DFT results

| formula | symmetry | system | experiment | method | remark | result |
|---|---|---|---|---|---|---|
| film of LaYO3(100) [Pnma] on KDyS2(10-14) [R-3m] | - | - | - | r2SCAN+rVV10 with HSE06 band edges | 4f levels left out | valence offset (film less substrate) -1.29 eV; conduction offset (film less substrate) 1.90 eV |
| film of HfO2(110) [Pca2_1] on BaTiO3(110) [P4mm] | - | - | - | r2SCAN+rVV10 with HSE06 band edges | - | valence offset (film less substrate) -0.0278 eV; conduction offset (film less substrate) 2.73 eV |
| P63/mmc Co(0001) on Cmcm YGe(010), fit 2 | - | - | - | r2SCAN+rVV10 | - | work of separation 3.14 J/m²; shortest distance across 2.37 Å; contact potential 0.746 eV |
| AuZn(100) [Pm-3m] on top of MgO(100) [Fm-3m] | - | - | - | r2SCAN+rVV10 | this method failed a lab check: work of separation | work of separation 0.801 J/m² |
| film of AlN(11-20) [P6_3mc] on MgTiO3(01-12) [R-3] | - | - | - | r2SCAN+rVV10 with HSE06 band edges | - | valence offset (film less substrate) 1.30 eV; conduction offset (film less substrate) 1.68 eV |
| film of ZnO(11-20) [P6_3mc] on Zr3GeO8(101) [I-42m], lattice match 2 | - | - | - | r2SCAN+rVV10 with HSE06 band edges | - | valence offset (film less substrate) 0.911 eV; conduction offset (film less substrate) -2.28 eV |
| film of Bi2O2Se(103) [I4/mmm] on AlP(110) [F-43m] | - | - | - | r2SCAN+rVV10 with HSE06 band edges | - | valence offset (film less substrate) 0.120 eV; conduction offset (film less substrate) -1.20 eV |
| La(0001) [P6_3/mmc]/Al2O3(0001) [R-3c] Schottky contact | - | - | - | r2SCAN+rVV10 with HSE06 band edges | this method failed a lab check: a barrier's change between two metals on one substrate | electron barrier 3.48 eV; hole barrier 4.72 eV |
| FePt(001) [P4/mmm] on top of KCl(100) [Fm-3m] | - | - | - | r2SCAN+rVV10 | - | shortest distance across 2.76 Å; interface dipole 1.53 eV |
| ZrTa2C2 | Immm, no. 71 | (011) surface | - | DFT-r2SCAN | - | work function 3.86 eV |
| Pm-3m LaPd3(111) on F-43m BAs(111)A, fit 3 | - | - | - | r2SCAN+rVV10 with HSE06 band edges | this method failed a lab check: a barrier's change between two metals on one substrate | electron barrier 1.20 eV; hole barrier 0.558 eV |
| InAs/AlSb heterojunction, coherently strained to (110)-oriented GaSb | - | - | the interface of AlSb with InAs: conduction band offset = 1.35 eV (AlSb's edge is the higher, InAs Gamma minimum to AlSb X minima), valence band offset = 0.18 eV (in size, film, strained InAs grown on AlSb, X-ray photoemission spectroscopy) | HSE06+SOC | - | electron barrier from the first layer into the second 1.42 eV; hole barrier from the first layer into the second -0.242 eV; calculated first layer's gap 0.253 eV; calculated second layer's gap 1.43 eV |